Computed values

[hybrid DFT (HSE06)] AuBaGe2In [I4mm], Bi(Ge), 1 in 10 (remark: doubtful: it includes the strain energy of another functional's geometry): substitution energy = -0.08 eV
[hybrid DFT (HSE06)] CuPd3Se6 [R3], S(Se) (site 1 of 2), 1 in 24: substitution energy = 0.17 eV
[DFT (LDA)] CaF6Rb2Zn [Fm-3m], Br(F), 1 in 24 (remark: doubtful: it includes the strain energy of another functional's geometry): substitution energy = 3.83 eV
[r2SCAN-L] Al5IrTi [P4/mmm], Ag(Ir), 1 in 4 (remark: doubtful: it includes the strain energy of another functional's geometry): substitution energy = 3.31 eV
[hybrid DFT (HSE06)] AlCuNiZr [P-6m2], Ti(Zr) (8-fold site), 1 in 8 (remark: doubtful: it includes the strain energy of another functional's geometry): substitution energy = 0.51 eV
[MACE-MPA-0 (machine-learned potential)] AlCaGaZn2 [I-4m2], Cd(Zn), 1 in 10: substitution energy = 0.39 eV
[r2SCAN+rVV10] Au3Ca4Sb [I4/mmm], Ni(Au) (14-fold site), 1 in 12 (remark: doubtful: it includes the strain energy of another functional's geometry): substitution energy = 2.19 eV
[MACE-MPA-0 (machine-learned potential)] damiaoite (In2Pt), Cr(Pt), 1 in 8: substitution energy = 2.82 eV
[PET-OMat-S+D3(BJ) (machine-learned potential)] Al3As5In3P [Pm], Zn(Al) (next to 3 As and 1 P), 1 in 6: substitution energy = 0.80 eV
[DFT (PBEsol)] Co3Ge4Y2Zn [C222], Sc(Y), 1 in 6: substitution energy = 0.61 eV
[DFT (LDA)] CdCl6Cs2Sn [Fm-3m], S(Cl), 1 in 18 (remark: doubtful: it includes the strain energy of another functional's geometry): substitution energy = 2.14 eV
[r2SCAN+SOC] AgBa4Zn [P4/mmm], Al(Zn), 1 in 4 (remark: doubtful: it includes the strain energy of another functional's geometry): substitution energy = 0.06 eV
[r2SCAN+D3(BJ)-ATM] Au4MgYZn2 [R-3m], Lu(Y), 1 in 4: substitution energy = 0.21 eV
[MS-PBEl] PbS2Sn [R-3m], Al(Sn), 1 in 7 (remark: doubtful: it includes the strain energy of another functional's geometry): substitution energy = -0.41 eV
[r2SCAN+rVV10] stannite-type Cu2HgSnTe4, Cr(Hg), 1 in 4: substitution energy = 0.21 eV
[MACE-MPA-0 (machine-learned potential)] As4BeMgSi2 [I-4], In(Si) (site 2 of 2), 1 in 10: substitution energy = -0.01 eV